DFT results

* gaseous CuMe2, name: dimethylcopper: r2SCAN-D4//ωB97X-D3(BJ) (remark: not checked against measurements) vertical IE 8.32 eV, adiabatic ionization energy (AIE) including structural rearrangement of the cation 7.10 eV